Simulation summary

| crystal | space group | system | functional | result | experimental value |
|---|---|---|---|---|---|
| Y5PtTe4 | Fmmm | Lu substituting for Y (next to 6 Te), 1 in 15 | PBEsol | density of electronic states g(E) within roughly 0.4 eV on either side of the Fermi level 0.566 states/eV per atom | - |
| 15R-SiC | - | substitutional oxygen on the carbon site (O_C) (site 2 of 5), 1/35 substitution | HSE06 | calculated largest spacing between adjacent energy levels near the Fermi level 2.474 eV; calculated occupied-unoccupied gap 0.000 eV | undoped SiC (15R, R3m): band gap 2.9 eV (indirect) |
| PtTe2 | - | isolated sheet | HISS | electron affinity (EA) 3.96 eV | - |
| Ta2BSe2 | R-3m, #166 | isolated sheet, 3-layer | r2SCAN | density of electronic states g(E) within roughly 0.2 eV on either side of the Fermi level 0.305 states/eV per atom | - |
| Pt2CuZn | I4/mmm | - | PBEsol | lowest optical-branch frequency at the BZ center (negative for an imaginary mode) 99.76 cm⁻¹ | - |
| MoN | P3m1 | - | r2SCAN | cell parameter a 2.863 angstrom; unit-cell parameter c 2.838 angstrom | - |
| beta-TiCu4 | - | (100)-oriented surface, slab thickness = 6.7 Å | HISS | work function 4.11 eV | - |
| Ca5Mg4Y | P4/mmm, #123 | (101)-oriented surface, slab thickness = 15.2 Å | HSE12s | work function 3.08 eV | - |